Simulation summary

adsorbate-free Cu(111), C atom (in C5H4; bonded to 2 C, and to 2 Cu of the surface) of the adsorbed product of the step C5H5* → C5H4* + H* (earlier: Cp is adsorbed alone), surface coverage 1.14 nm⁻²
functional: r²SCAN+rVV10
remark: the product may have lower forms
C-C bond distance: 1.45 Å
shortest adsorbate–surface C–Cu distance: 2.00 Å
longest C–Cu bond length to the surface: 2.18 Å
vertical position with respect to the top non-H surface atom prior to adsorption: 1.7 Å